First-principles data

[rev-vdW-DF2//r2SCAN+rVV10] mono-H-terminated Si(100)-(2×1) (one H bonded to each dimer atom), etch step (*Si)2(*SiH)SiF + F2(g) → (*Si)2SiF2 + *SiHF (F2 breaking the Si-Si dimer bond), 1.18 nm² surface cell (remark: not checked against measurements): E(product) − E(separated reactants) = -7.79 eV, reaction energy from the separated reactants to the product, at the best site found = -7.84 eV
[rev-vdW-DF2] the reaction SiN* → N* + Si* on Ni-terminated δ-Ni2Si(100) (axes b < a < c) (remark: not checked against measurements; the surface itself rearranges): reaction energy with each species adsorbed separately = 0.38 eV
[rev-vdW-DF2] reaction Ru(cod)(CO)2* → Ru(CO)2* + cod* on Ru(0001), cod: 1,5-cyclooctadiene (remark: this method puts whole depositions too far uphill): reaction energy with each species adsorbed separately = 0.00 eV
[RPBE//rev-vdW-DF2] AlBrCl2_ad → AlBrCl_ad + Cl_ad on Al-terminated γ-TiAl (110) (remark: this method puts whole depositions too far uphill): reaction energy with each species adsorbed separately = 0.10 eV
[RPBE//rev-vdW-DF2] reaction TiCpCl3* + SiH3* → TiCpCl2* + SiH3Cl* on Si-terminated C54-TiSi2(111) (remark: this method puts whole depositions too far uphill; a pose with a barely broken bond is lower): reaction energy with each species adsorbed separately = 0.32 eV
[optB88-vdW//rev-vdW-DF2] the reaction NH2* → NH* + H* on Ir(111) precovered with 7.8 NH per nm², 1.03 nm² cell (remark: not checked against measurements): reaction energy with each species adsorbed separately = 0.49 eV
[RPBE//rev-vdW-DF2] BO* + * → B* + O* on Al-terminated RuAl(100), with * a surface site (remark: not checked against measurements): reaction energy with each species adsorbed separately = 1.35 eV
[RPBE//rev-vdW-DF2] the reaction Co(C2H5)Cl* → CoCl* + C2H5* on Co(0001) (remark: this method puts whole depositions too far uphill): reaction energy with each species adsorbed separately = 0.08 eV
[optB88-vdW//rev-vdW-DF2] surface reaction OSiO_ads → SiO_ads + O_ads on single-crystal Rh(111) (remark: not checked against measurements): reaction energy with each species adsorbed separately = -0.04 eV
[rev-vdW-DF2//r2SCAN+rVV10] clean As-terminated Si(001)-(2×1), reaction N (adatom) + As (top layer) → N (top layer) + As (adatom) (an adatom's exchange into the top layer), 2.36 nm² surface cell (remark: not checked against measurements): reaction energy (negative = exothermic) = -1.10 eV
[r2SCAN+rVV10//rev-vdW-DF2] CH3CH(CH3)NCHCHNC(CH2)CH3* dissociation to CH3CH(CH3)NCHCHNC(CH)CH3* + H* on the NiAl(110) surface exposing both Al and Ni (remark: not checked against measurements): reaction energy with each species adsorbed separately = -0.04 eV
[ωB97M-V//r2SCAN+rVV10] methylated a-SiO2 slab modeling SiOCH, bearing 2.8 Si-CH3 groups and 1.4 OH groups per nm², reaction nPrCOOH → C4H7O2* + H* (by O-H scission, opening one of the surface's Si-O bonds; nPrCOOH = butanoic acid), 1.45 nm² supercell (remark: not checked against measurements; one patch of a glass that a learned potential made; the slab may have a lower form): ΔEr for forming the adsorbed products from the non-interacting reactants = -0.11 eV
[RPBE//rev-vdW-DF2] reaction MoH2Cp2* → MoH2(Cp)* + (Cp)* on Mo(321) (remark: this method puts whole depositions too far uphill): reaction energy with each species adsorbed separately = -1.50 eV
[RPBE//r2SCAN+rVV10] Ge(001)-2×1, otherwise covered with H, at −1.5% in-plane strain, reaction Cl* + H* → HCl(g) (recombinative desorption; both atoms leave one Ge atom) with both atoms from the first of two neighbouring top atoms that aren't dimerised (GeH-Cl and GeH-H), 2.48 nm² surface cell (remark: not checked against measurements): reaction energy with products at infinite separation = 0.80 eV, pre-desorption reaction energy (to adsorbed products) = 0.76 eV, desorption energy of the gaseous product = 0.04 eV
[optB88-vdW//rev-vdW-DF2] Al(CH3)F* dissociation to Al(CH3)* + F* on the CoAl(110) surface exposing both Al and Co (remark: this method puts whole depositions too far uphill): reaction energy with each species adsorbed separately = 0.55 eV
[rev-vdW-DF2] H2* + I* → HI* + H* on TaSi2 (10-12), Si-terminated surface (remark: not checked against measurements; the surface itself rearranges): reaction energy with each species adsorbed separately = 1.01 eV
[RPBE//r2SCAN+rVV10] amorphous Si3N4 with 4.3 NH2 and 4.3 NH per nm², etch step (*N)2(*NH)Si(NH2) + HF(g) → (*N)2(*NH)SiF + NH3(g) (HF replacing NH2), at the Si that starts bonded to N at 1.71, N at 1.71, N at 1.81 and N at 1.85 Å, whose 1.71 Å bond breaks, 1.16 nm² cell (remark: not checked against measurements; its edge-sharing tetrahedra may be unusually reactive; one patch of a glass that a learned potential made; one site of one small amorphous model; other bonds change too; the surface is metastable, as it has a lower form): net energy change from isolated reactants to isolated products = -1.44 eV, energy of the adsorbed products relative to the separated reactants = -1.65 eV, desorption energy of the gas-phase product = 0.21 eV
[r2SCAN+rVV10//rev-vdW-DF2] decomposition of adsorbed SiI(CH3)3 to adsorbed SiI(CH3)2 and adsorbed CH3 on the Cu(111) surface (remark: not checked against measurements; an adsorbate has partly split): reaction energy with each species adsorbed separately = -0.10 eV
[rev-vdW-DF2] Ti(NH2)Cl2* dissociation to Ti(NH2)Cl* + Cl* on the TiN(100) surface exposing both N and Ti (remark: this method puts whole depositions too far uphill): reaction energy with each species adsorbed separately = 0.69 eV
[optB88-vdW//rev-vdW-DF2] the reaction Al(CH2CHCH2)(CH3)2* → Al(CH3)2* + CH2CHCH2* on Al/Ir-terminated IrAl(110) (remark: this method puts whole depositions too far uphill): reaction energy with each species adsorbed separately = -0.28 eV
[RPBE//rev-vdW-DF2] the reaction CH3C* → CH3* + C* on Si-terminated HfSi(210) (axes b < c < a) (remark: not checked against measurements; the surface itself rearranges): reaction energy with each species adsorbed separately = 1.44 eV
[rev-vdW-DF2] the reaction Ti(CH3CH(CH2)CH3)(N(CH3)2)2Cl* + H* → Ti(N(CH3)2)2Cl* + CH3CH(CH3)CH3* on Al-terminated Al3Ti(110) (remark: this method puts whole depositions too far uphill): reaction energy with each species adsorbed separately = -0.97 eV
[r2SCAN+rVV10] clean tungsten (110) surface, reaction Mo(CO)6 → Mo(CO)5* + CO* at a full inhibitor layer of butanal (bound by butanal → C4H7O* + ½ H2; 4.0 per nm²), 1.48 nm² supercell (remark: not checked against measurements; the inhibitors move aside, over an unknown barrier): ΔEr for forming the adsorbed products from the non-interacting reactants = -0.69 eV
[optB88-vdW//rev-vdW-DF2] Al(CH3)Cl* dissociation to Al(CH3)* + Cl* on the RhAl(110) surface exposing both Al and Rh (remark: this method puts whole depositions too far uphill): reaction energy with each species adsorbed separately = 0.01 eV